DFT results

Fe replacing Ga, plus added H, near the interface of an amorphous SiO₂ layer on amorphous InGaZnO₄, 2.6 Å into the amorphous InGaZnO4 from interface 1 by hybrid DFT (HSE06) (remark: one site in one model; the glass itself may hold the carrier; includes a wider rearrangement of the stack; not checked against measurements) → transition level above valence band of amorphous InGaZnO4 (+3/+1) 0.53 eV